DFT results

- clean Ir(111) single-crystal surface, ordered monolayer of the phosphonic acid C8H19O3P (R-PO(OH)2 → RPO3H* + ½ H2, R = octyl), 3.93 molecules/nm², 1 per cell: BEEF-vdW on rev-vdW-DF2 geometries (remark: not checked against measurements; a thicker slab probably binds a little more strongly) grafting energy per molecule from the vapour onto the ungrafted surface (favourable when negative) -1.21 eV
- bare Cu(100), ordered monolayer of the phosphonic acid C8H19O3P (R-PO(OH)2 → RPO3* + H2, R = octyl), 5.26 molecules per nm², 2 per cell: optB88-vdW on rev-vdW-DF2 geometries (remark: not checked against measurements) grafting energy per molecule from the vapour onto the ungrafted surface (favourable when negative) -1.34 eV
- adsorbate-free α-Al₂O₃(0001), ordered monolayer of the phosphonic acid C11H25O4P (R-PO(OH)2 → RPO3H* + H*, R = 11-hydroxyundecyl, H* on a surface anion), 3.41 molecules/nm², 2 per cell: rev-vdW-DF2 (remark: not checked against measurements; protons moved, so the layer isn't quite the equation's product; includes a rearrangement of the surface) grafting energy per molecule from the vapour onto the ungrafted surface (favourable when negative) -4.44 eV, ΔE_rxn per unit area (vs uncoated surface + gas, negative if exothermic) -15.1 eV/nm²
- pristine TiN(100), ordered monolayer of the phosphonic acid C8H19O3P (R-PO(OH)2 → RPO3H* + ½ H2, R = octyl), 3.74 molecules/nm², 1 per cell: BEEF-vdW on rev-vdW-DF2 geometries (remark: not checked against measurements) grafting energy per molecule from the vapour onto the ungrafted surface (favourable when negative) -3.07 eV, surface work function prior to functionalisation 3.15 eV
- clean Ru(0001) single-crystal surface, ordered monolayer of the sulfonic acid C8H18O3S (R-SO3H → RSO3* + ½ H2, R = octyl), 3.97 molecules/nm², 1 per cell: optB88-vdW on rev-vdW-DF2 geometries (remark: not checked against measurements) grafting energy per molecule from the vapour onto the ungrafted surface (favourable when negative) -2.69 eV
- clean monoclinic HfO₂(-111), ordered monolayer of the amine C10H6F17N (R-NH2 → RNH2*, R = 1H,1H,2H,2H-perfluorodecyl), 3.44 molecules/nm², 3 per cell: BEEF-vdW on rev-vdW-DF2 geometries (remark: not checked against measurements) grafting energy per molecule from the vapour onto the ungrafted surface (favourable when negative) -1.64 eV
- clean Au(111) single-crystal surface, ordered monolayer of the carboxylic acid C5H10O2 (R-COOH → RCOO* + ½ H2, R = butyl), 3.92 molecules/nm², 2 per cell: optB88-vdW on rev-vdW-DF2 geometries (remark: not checked against measurements; without the herringbone reconstruction) grafting energy per molecule from the vapour onto the ungrafted surface (favourable when negative) -0.23 eV
- (0001)-oriented alpha-quartz SiO₂ substrate with 9.7 geminal surface hydroxyls per nm², ordered monolayer of the aminosilane C22H49NSi (O-H* + R-SiMe2(NMe2) → O-SiMe2R* + HNMe2, R = octadecyl), 1.95 molecules/nm², 2 per cell: optB88-vdW on rev-vdW-DF2 geometries (remark: not checked against measurements) grafting energy per molecule from the vapour onto the ungrafted surface (favourable when negative) -2.52 eV
- pristine Cu₂O(111), ordered monolayer of the phosphonic acid C11H25O3P (R-PO(OH)2 → RPO3H* + H*, R = undecyl, H* on a surface anion), 4.84 molecules/nm², 3 per cell: optB88-vdW on rev-vdW-DF2 geometries (remark: not checked against measurements; a non-stoichiometric surface may be more stable; not every molecule is bonded to the surface; protons moved, so the layer isn't quite the equation's product; includes a rearrangement of the surface) grafting energy per molecule from the vapour onto the ungrafted surface (favourable when negative) -3.27 eV
- bare Ta(110), ordered monolayer of the phosphonic acid C8H19O3P (R-PO(OH)2 → RPO3H* + ½ H2, R = octyl), 4.35 molecules per nm², 1 per cell: BEEF-vdW on rev-vdW-DF2 geometries (remark: not checked against measurements) grafting energy per molecule from the vapour onto the ungrafted surface (favourable when negative) -3.25 eV, surface work function prior to functionalisation 5.01 eV
- clean Mo(110) single-crystal surface, ordered monolayer of the thiol C8H18S (R-SH → RS* + ½ H2, R = octyl), 3.58 molecules/nm², 1 per cell: optB88-vdW on rev-vdW-DF2 geometries (remark: not checked against measurements) grafting energy per molecule from the vapour onto the ungrafted surface (favourable when negative) -3.31 eV
- clean W(110) single-crystal surface, ordered monolayer of the amine C18H39N (R-NH2 → RNH2*, R = octadecyl), 3.54 molecules/nm², 1 per cell: BEEF-vdW on rev-vdW-DF2 geometries (remark: not checked against measurements) grafting energy per molecule from the vapour onto the ungrafted surface (favourable when negative) -1.98 eV, surface work function prior to functionalisation 5.06 eV
- pristine (101) face of TiO₂ in the anatase structure, ordered monolayer of the sulfonic acid C18H38O3S (R-SO3H → RSO3* + H*, R = octadecyl, H* on a surface anion), 2.58 molecules/nm², 1 per cell: r²SCAN+rVV10 on rev-vdW-DF2 geometries (remark: not checked against measurements) grafting energy per molecule from the vapour onto the ungrafted surface (favourable when negative) -3.58 eV
- clean Co(0001) single-crystal surface, ordered monolayer of the amine C4H11N (R-NH2 → RNH2*, R = butyl), 3.81 molecules/nm², 1 per cell: r²SCAN+rVV10 on rev-vdW-DF2 geometries (remark: not checked against measurements) grafting energy per molecule from the vapour onto the ungrafted surface (favourable when negative) -1.16 eV, surface work function prior to functionalisation 5.12 eV
- β-Si₃N₄(0001) surface bearing 6.0 OH and 6.0 NH per square nanometer, ordered monolayer of the aminosilane C22H49NSi (O-H* + R-SiMe2(NMe2) → O-SiMe2R* + HNMe2, R = octadecyl), 2 molecules/nm², 1 per cell: BEEF-vdW on rev-vdW-DF2 geometries (remark: not checked against measurements) grafting energy per molecule from the vapour onto the ungrafted surface (favourable when negative) -2.04 eV
- bare wurtzite ZnO(10-10), ordered monolayer of the phosphonic acid C8H19O3P (R-PO(OH)2 → RPO3H* + H*, R = octyl, H* on a surface anion), 3.98 molecules/nm², 2 per cell: r²SCAN+rVV10 on rev-vdW-DF2 geometries (remark: not checked against measurements; a proton has passed between the heads, so the equation gives their average form) grafting energy per molecule from the vapour onto the ungrafted surface (favourable when negative) -3.71 eV